First-principles data

We ran DFT-PBEsol on GaBP₂ (space group P4̄m2, no. 115) (+2.4% biaxial strain parallel to (110)) and found that its unit cell dimension a is 3.482 Å, its unit-cell edge length c is 5.255 Å, its theoretical density is 3.718 g/cc, its mean nearest-neighbour (NN) spacing is 2.123 Å, its shortest P–neighbor distance in the first coordination shell is 2.059 Å and its maximum first-shell bond length around phosphorus is 2.317 Å.
We ran hybrid DFT (HSE06) on ordered Hg₀.₅Mg₀.₅Se (space group Pmc2₁, no. 26) (+3.6% biaxial strain parallel to (001)) (remark: without LO-TO splitting) and found that its highest optical phonon frequency at Γ is 260 cm⁻¹.